Simulation summary

With r2SCAN meta-GGA, we obtain for orthorhombic SrSc<sub>2</sub>TiS<sub>6</sub> in Cmcm a density ρ of 2.86 g cm⁻³, a formation energy ΔE<sub>cp</sub> relative to the most competing phases of 15 meV atom⁻¹ and a cohesive energy of the solid of 5.28 eV/atom.

With r2SCAN+rVV10, we obtain for Ni2Ir2S5 in Pbcn a density ρ of 8.27 g cm⁻³, a formation energy ΔE<sub>cp</sub> relative to the most competing phases of 91 meV atom⁻¹ and a cohesive energy of the solid of 4.91 eV/atom.

With r2SCAN meta-GGA, we obtain for beta-CuGaO<sub>2</sub> a density ρ of 5.76 g cm⁻³, a formation energy ΔE<sub>cp</sub> relative to the most competing phases of 174 meV atom⁻¹ and a cohesive energy of the solid of 4.44 eV/atom. In experiments on CuGaO2 (R-3m), the density is 6.034 g/cm³ (X-ray).

Calculations on tetragonal Mo<sub>2</sub>CrB<sub>2</sub> in P4/mbm with r2SCAN meta-GGA yield a density ρ of 8.34 g cm⁻³, a formation energy ΔE<sub>cp</sub> relative to the most competing phases of -8 meV atom⁻¹, a cohesive energy of the solid of 5.85 eV/atom and an electronic DOS g(E<sub>F</sub>) of 0.50 per eV per atom.

With r2SCAN meta-GGA, we obtain for Ti2SiN4 in Pm a density ρ of 3.87 g cm⁻³, a formation energy ΔE<sub>cp</sub> relative to the most competing phases of 79 meV atom⁻¹, a cohesive energy of the solid of 6.23 eV/atom and an electronic DOS g(E<sub>F</sub>) of 0.17 per eV per atom.

Calculations on AuSb2O6 in P-1 with r2SCAN+rVV10 yield a density ρ of 8.31 g cm⁻³, a cohesive energy of the solid of 4.09 eV/atom and an electronic DOS g(E<sub>F</sub>) of 0.114 per eV per atom.

With r2SCAN meta-GGA, we obtain for monoclinic NaY<sub>2</sub>RuO<sub>6</sub> in P2<sub>1</sub>/c a density ρ of 5.45 g cm⁻³, a formation energy ΔE<sub>cp</sub> relative to the most competing phases of 12 meV atom⁻¹ and a cohesive energy of the solid of 5.92 eV/atom.

Calculations on orthorhombic Mo<sub>2</sub>MnAl<sub>2</sub>B<sub>2</sub> in Cmmm with r2SCAN meta-GGA yield a density ρ of 6.48 g cm⁻³, a formation energy ΔE<sub>cp</sub> relative to the most competing phases of 34 meV atom⁻¹, a cohesive energy of the solid of 5.29 eV/atom and an electronic DOS g(E<sub>F</sub>) of 0.30 per eV per atom.

With r2SCAN+rVV10, we obtain for trigonal BiTi<sub>2</sub>O<sub>6</sub> in P-31m a density ρ of 6.28 g cm⁻³, a formation energy ΔE<sub>cp</sub> relative to the most competing phases of 28 meV atom⁻¹ and a cohesive energy of the solid of 5.91 eV/atom.

With r2SCAN meta-GGA, we obtain for ZrCo3Ge3 in Cmmm a density ρ of 8.48 g cm⁻³, a formation energy ΔE<sub>cp</sub> relative to the most competing phases of 82 meV atom⁻¹, a cohesive energy of the solid of 4.78 eV/atom and an electronic DOS g(E<sub>F</sub>) of 0.45 per eV per atom.

Calculations on rhombohedral Cs<sub>3</sub>Fe<sub>2</sub>Br<sub>9</sub> in R-3c with r2SCAN meta-GGA yield a density ρ of 4.29 g cm⁻³, a formation energy ΔE<sub>cp</sub> relative to the most competing phases of 14 meV atom⁻¹ and a cohesive energy of the solid of 3.02 eV/atom.

With r2SCAN meta-GGA, we obtain for tetragonal LaAgRuO<sub>4</sub> in P4/mmm a density ρ of 6.55 g cm⁻³, a formation energy ΔE<sub>cp</sub> relative to the most competing phases of 271 meV atom⁻¹ and a cohesive energy of the solid of 5.17 eV/atom.

With r2SCAN+rVV10, we obtain for trigonal NiCoTe<sub>3</sub> in P-31m a density ρ of 8.11 g cm⁻³, a cohesive energy of the solid of 3.66 eV/atom and an electronic DOS g(E<sub>F</sub>) of 0.529 per eV per atom.

Calculations on Ti3BC in P21/m (no spin) with r2SCAN meta-GGA yield a density ρ of 4.51 g cm⁻³, a cohesive energy of the solid of 6.34 eV/atom and an electronic DOS g(E<sub>F</sub>) of 0.537 per eV per atom.

Calculations on B19 TiNi in Pmma with r2SCAN meta-GGA yield a density ρ of 6.62 g cm⁻³, a formation energy ΔE<sub>cp</sub> relative to the most competing phases of 25 meV atom⁻¹, a cohesive energy of the solid of 5.04 eV/atom and an electronic DOS g(E<sub>F</sub>) of 0.80 per eV per atom. Experiment gives TiNi (phase not stated) a density of 6.5 g/cm³ (296 K, Nitinol 55, 55 wt% Ni).

Calculations on orthorhombic SrCa<sub>4</sub>Si<sub>2</sub> in Pmc2<sub>1</sub> with r2SCAN meta-GGA yield a density ρ of 2.30 g cm⁻³, a formation energy ΔE<sub>cp</sub> relative to the most competing phases of 36 meV atom⁻¹, a cohesive energy of the solid of 3.21 eV/atom and an electronic DOS g(E<sub>F</sub>) of 0.10 per eV per atom.

With r2SCAN+rVV10, we obtain for monoclinic IrN<sub>2</sub>O<sub>7</sub> in P2<sub>1</sub> a density ρ of 4.96 g cm⁻³, a formation energy ΔE<sub>cp</sub> relative to the most competing phases of 37 meV atom⁻¹, a cohesive energy of the solid of 4.12 eV/atom and an electronic DOS g(E<sub>F</sub>) of 0.22 per eV per atom.

Calculations on triclinic SnGeSiS<sub>6</sub> in P1 with r2SCAN+rVV10 yield a density ρ of 3.30 g cm⁻³, a formation energy ΔE<sub>cp</sub> relative to the most competing phases of 10 meV atom⁻¹ and a cohesive energy of the solid of 3.97 eV/atom.

Calculations on orthorhombic Cr<sub>2</sub>Si in Pmmn with r2SCAN meta-GGA yield a density ρ of 5.93 g cm⁻³, a cohesive energy of the solid of 3.98 eV/atom and an electronic DOS g(E<sub>F</sub>) of 0.491 per eV per atom.

With r2SCAN meta-GGA, we obtain for trigonal Sc<sub>2</sub>Be<sub>3</sub>SiC<sub>4</sub> in P-3m1 a density ρ of 3.41 g cm⁻³, a formation energy ΔE<sub>cp</sub> relative to the most competing phases of -67 meV atom⁻¹ and a cohesive energy of the solid of 5.99 eV/atom.

Calculations on monoclinic HfMoCl<sub>8</sub> in P2 with r2SCAN+U+rVV10 yield a density ρ of 3.56 g cm⁻³ and a formation energy ΔE<sub>cp</sub> relative to the most competing phases of 9 meV atom⁻¹.

With r2SCAN meta-GGA, we obtain for monoclinic PrZn<sub>3</sub>MnN<sub>4</sub> in Pm a density ρ of 6.64 g cm⁻³, a formation energy ΔE<sub>cp</sub> relative to the most competing phases of 53 meV atom⁻¹ and an electronic DOS g(E<sub>F</sub>) of 0.09 per eV per atom.

With r2SCAN meta-GGA, we obtain for orthorhombic Pd<sub>5</sub>C<sub>3</sub>Bi in Amm2 a density ρ of 10.33 g cm⁻³, a formation energy ΔE<sub>cp</sub> relative to the most competing phases of 844 meV atom⁻¹, a cohesive energy of the solid of 4.36 eV/atom and an electronic DOS g(E<sub>F</sub>) of 0.42 per eV per atom.

With r2SCAN meta-GGA, we obtain for LaNiMn2N3 in P212121 a density ρ of 6.35 g cm⁻³, a formation energy ΔE<sub>cp</sub> relative to the most competing phases of 68 meV atom⁻¹, a cohesive energy of the solid of 4.96 eV/atom and an electronic DOS g(E<sub>F</sub>) of 0.13 per eV per atom.

With r2SCAN meta-GGA, we obtain for Sr2TeO5 in C2/c a density ρ of 5.36 g cm⁻³, a formation energy ΔE<sub>cp</sub> relative to the most competing phases of 2 meV atom⁻¹ and a cohesive energy of the solid of 4.84 eV/atom.

Calculations on monoclinic SnIr<sub>2</sub>O<sub>7</sub> in C2/c with r2SCAN+rVV10 yield a density ρ of 9.30 g cm⁻³, a formation energy ΔE<sub>cp</sub> relative to the most competing phases of 68 meV atom⁻¹, a cohesive energy of the solid of 4.98 eV/atom and an electronic DOS g(E<sub>F</sub>) of 0.20 per eV per atom.

Calculations on monoclinic Cr<sub>2</sub>Cu<sub>5</sub>Ga<sub>3</sub> in P2<sub>1</sub>/m with r2SCAN meta-GGA yield a density ρ of 8.10 g cm⁻³, a formation energy ΔE<sub>cp</sub> relative to the most competing phases of 16 meV atom⁻¹, a cohesive energy of the solid of 3.59 eV/atom and an electronic DOS g(E<sub>F</sub>) of 0.34 per eV per atom.

Calculations on monoclinic ScAg<sub>3</sub>GaBi<sub>3</sub> in Cm with r2SCAN+rVV10 yield a density ρ of 9.16 g cm⁻³, a formation energy ΔE<sub>cp</sub> relative to the most competing phases of 60 meV atom⁻¹, a cohesive energy of the solid of 3.22 eV/atom and an electronic DOS g(E<sub>F</sub>) of 0.27 per eV per atom.

Calculations on orthorhombic Ba<sub>2</sub>HfReN<sub>5</sub> in Pnma with r2SCAN meta-GGA yield a density ρ of 7.83 g cm⁻³, a formation energy ΔE<sub>cp</sub> relative to the most competing phases of -90 meV atom⁻¹ and a cohesive energy of the solid of 5.86 eV/atom.

Calculations on monoclinic Bi<sub>2</sub>GaSnTe<sub>6</sub> in P2<sub>1</sub>/m with r2SCAN+rVV10 yield a density ρ of 6.83 g cm⁻³, a formation energy ΔE<sub>cp</sub> relative to the most competing phases of 26 meV atom⁻¹, a cohesive energy of the solid of 2.93 eV/atom and an electronic DOS g(E<sub>F</sub>) of 0.30 per eV per atom.

Calculations on In5GaAl6O18 in P-31m with HSE06 hybrid DFT yield a density ρ of 5.73 g cm⁻³ and a formation energy ΔE<sub>cp</sub> relative to the most competing phases of 40 meV atom⁻¹.

With r2SCAN+rVV10, we obtain for V2MoSe6 in Cmcm a density ρ of 6.02 g cm⁻³, a formation energy ΔE<sub>cp</sub> relative to the most competing phases of 50 meV atom⁻¹, a cohesive energy of the solid of 4.34 eV/atom and an electronic DOS g(E<sub>F</sub>) of 0.20 per eV per atom.